| Compound | Case | Method | Remark | Result |
|---|---|---|---|---|
| low-density a-InGaZnO4 (ρ = 4.75 g/cm³) | O atom (bonded to 1 In and 2 Ga; 2.67 Å from the defect) at an O vacancy holding one H (charge +1; as H on metal; the missing O was bonded to 2 In and 1 Ga; nearest metals Ga at 1.9 Å, In at 2.1 Å, In at 2.5 Å, Ga at 3.3 Å and In at 3.7 Å) | LAK on r2SCAN geometries | such values missed their lab check; a learned potential made the glass | ¹⁷O quadrupole coupling C_Q (eQV_zz/h) 4.90 MHz |
| amorphous In-Ga-Zn-O (In:Ga:Zn = 1:3:2) | O atom (bonded to 2 Ga and 1 Zn; 3.17 Å from the defect) at interstitial H (charge +1; as a hydroxyl; nearest metals Zn at 2.4 Å, Ga at 2.4 Å, In at 2.7 Å, Zn at 3.1 Å and In at 3.1 Å) | r2SCAN | such values missed their lab check; a learned potential made the glass | ¹⁷O quadrupole coupling C_Q (eQV_zz/h) 5.14 MHz; electric field gradient asymmetry parameter 0.44 |
| amorphous form of Ga2O3 | O atom (bonded to 3 Ga at 1.80 to 1.92 Å) (the higher in coupling of 2 such), sample 2, generated by quenching, no defect introduced | HSE06 on r2SCAN geometries | such values missed their lab check; a learned potential made the glass | ¹⁷O quadrupole coupling C_Q (eQV_zz/h) 5.10 MHz |
| amorphous In-Ga-Zn-O (In:Ga:Zn = 3:1:2) | O atom (bonded to 1 In, 1 Ga and 2 Zn; 3.65 Å from the defect) at interstitial H (charge +1; as a hydroxyl; nearest metals In at 2.6 Å, In at 2.7 Å, In at 2.7 Å, Zn at 2.9 Å and Ga at 3.0 Å) | LAK on r2SCAN geometries | such values missed their lab check; a learned potential made the glass; the structure isn't a minimum in HSE06 | ¹⁷O quadrupole coupling C_Q (eQV_zz/h) 3.38 MHz |
| amorphous In-Ga-Zn-O (In:Ga:Zn = 3:2:1) | O atom (bonded to 3 In and 1 Ga at 2.00 to 2.26 Å), sample 1, generated by quenching, no defect introduced | LAK on r2SCAN geometries | such values missed their lab check; a learned potential made the glass | ¹⁷O quadrupole coupling C_Q (eQV_zz/h) -2.71 MHz |